First-principles data

orthorhombic NaAlP$_2$S$_6$ (110) surface (space group No. 43), top layer 2 S (out of 6 S), then 4 S (out of 6 S) and P, from the bulk band edges by DFT-r2SCAN -> ionization potential (IP) 6.8 eV